## V3O4 (Fd-3m)
r2SCAN results
average volume per atom: 11 A^3/atom

## Ba3FeWN5 (Pnma)
r2SCAN results
average volume per atom: 18 A^3/atom

## Fe2Au5As3 (P1)
r²SCAN+rVV10 results
average volume per atom: 17 A^3/atom

## Cu3SnO5 (P21)
r²SCAN+rVV10 results
average volume per atom: 11 A^3/atom

## Sr2NiGa5Si (Cmcm)
r2SCAN results
average volume per atom: 20 A^3/atom

## Mn9Fe (C2/m)
r2SCAN results
average volume per atom: 14 A^3/atom

## Sn3O5Te (P21)
r²SCAN+rVV10 results
average volume per atom: 16 A^3/atom

## CuNiRu2O6 (C2/m)
r²SCAN+U results
average volume per atom: 12 A^3/atom

## HfZr3Re6Zn2 (P3m1)
r2SCAN results
average volume per atom: 17 A^3/atom

## Pa2CuC2 (I4/mmm)
r2SCAN results
average volume per atom: 16 A^3/atom

## Co3RhSi2 (Pmn21)
r2SCAN results
average volume per atom: 11 A^3/atom

## CsWN2 (Fd-3m)
r2SCAN results
average volume per atom: 21 A^3/atom